First-principles data

Compound & Space group & Method & E_f [eV per atom] \\
\hline
Zr2Cd3In3 & Pmmm & r2SCAN meta-GGA & -0.32 \\
monoclinic Ba2LaBiO6 & C2/m, #12 & r2SCAN meta-GGA & -2.60 \\
trigonal CsTl2Bi2Br9 & P-3m1, #164 & r2SCAN+rVV10 & -1.04 \\
orthorhombic Li2Pt5Si3 & Cmc21, #36 & r2SCAN meta-GGA & -0.77 \\
orthorhombic LaAu & Pnma, #62 & r2SCAN meta-GGA & -0.90 \\
trigonal AgNb2Se4 & P3m1, #156 & r2SCAN meta-GGA & -0.82 \\
orthorhombic Mn5Co & Cmmm, #65 & r2SCAN meta-GGA & -0.06 \\
monoclinic BaV10O17 & C2/c, #15 & r2SCAN+U & -2.61 \\